DFT results

| Crystal | Symmetry | Case | Theory | Remark | Result |
|---|---|---|---|---|---|
| monoclinic ordered In$_{0.25}$Al$_{0.5}$Ga$_{0.25}$P$_{0.75}$As$_{0.25}$ | No. 6 | - | GFN1-xTB (tight binding) | - | bulk modulus 69 GPa |
| monoclinic PtPdTe$_{2}$Se$_{2}$(0 1 0) | No. 7 | film thickness 13.0 Å | optPBE-vdW | - | calculated band gap 0.00 eV |
| monoclinic ordered W$_{0.5}$Mo$_{0.5}$S$_{0.5}$Se$_{1.5}$ | No. 6 | two-dimensional crystal, 1-layer | PET-MAD-S 1.6+D3(BJ) (machine-learned potential) | - | cleavage energy 0.43 J/m² |
| monoclinic Hf$_{2}$NiGe$_{2}$ | No. 12 | - | r2SCAN meta-GGA | - | volume 16.3 Å³ per atom |
| trigonal Co$_{3}$Pt$_{2}$NiSi$_{3}$(11$\bar{2}$0) | No. 156 | film thickness 5.7 Å | r2SCAN meta-GGA | doubtful | work function 4.76 eV |
| monoclinic ordered SrYAuSe$_{1.5}$S$_{1.5}$ | No. 6 | - | GGA-PBEsol | - | energy of formation -1.52 eV per atom |
| Ba2ScAgO4 | P4/mmm | Ti substituting for Sc, 1 in 4 | r2SCAN meta-GGA | - | lattice constant a 4.094 Å; lattice constant c 8.378 Å; mean distance from the doped site to its 6 nearest neighbours 1.991 Å; change in volume per atom -2.057 % |
| PtPd9Sn2 | P4/mmm | Bi substituting for Sn, 1 in 4 | r²SCAN+SOC | doubtful: it includes the strain energy of another functional's geometry | substitution energy 1.29 eV |